First-principles data

Q: What does one-shot HSE06 on r2SCAN+rVV10 orbitals and geometries give for an unsupported 8-cation-layer (101) slab cleaved from ferroelectric o-ZrO2 (Pca21) (P along c, 1 F⁻ added to the P+ surface and 1 H⁺ to the P− surface per 37 Å²) (remark: not checked against measurements; sensitive to the arrangement of H)?
A: The change in ionization potential relative to the bare film (from the bulk VBM, averaged over both surfaces) is -0.26 eV.